Within r2SCAN meta-GGA, orthorhombic intermetallic WNi$_2$Rh (space group Pnma) is found to have a reflectance (450 nm) of 64 %, a reflectance (550 nm) of 62 %, a reflectance (633 nm) of 60 % and a reflectance (650 nm) of 60 %.

orthorhombic Rb$_3$Cl$_2$F (space group Immm) was studied in r2SCAN+rVV10, where its nearest neighbours (Rb–F) equals 2.86 Å and its nearest neighbours (Rb–Cl) equals 3.18 Å.

rhombohedral cesium copper ruthenium oxide CsCuRu$_2$O$_8$ (space group R$\bar{3}$) was studied in r2SCAN+U, where its site moments (Cu) equals -0.34 μB and its site moments (Ru) equals 0.49 μB.

Cs1 I4 In1 (space group P2₁/c, #14) was studied in r2SCAN+rVV10, where its electron density of states mass equals 1.3 m_e, its effective density of conduction states at 300 K equals 3.6e+19 per cm³, its distance to the next conduction band equals 0.00 eV, its hole mass equals 1.4 m_e, its hole density of states mass equals 3.6 m_e and its effective density of valence states at 300 K equals 1.7e+20 per cm³.

cubic lithium ruthenium palladium silicide LiRuPdSi (space group F$\bar{4}$3m) was studied in r2SCAN meta-GGA, where its interband ε2 (3 eV) equals 10 and its interband ε2 (5 eV) equals 7.6.

Within r2SCAN meta-GGA, triclinic intermetallic Pd$_3$Cu$_2$Au$_6$ (space group P$\bar{1}$) is found to have a states at the Fermi level of 0.29 per eV per atom.

tetragonal intermetallic La$_2$Au$_3$InGa$_4$ (space group P$\bar{4}$m2) was studied in r2SCAN meta-GGA, where its states at Fermi level with spin-orbit coupling equals 0.36 per eV per atom.

Within r2SCAN meta-GGA, tetragonal YCoSiN (space group P4/nmm) is found to have a wavelength (dip in reflectance) of 630 nm and a reflectance (dip in reflectance) of 29 %.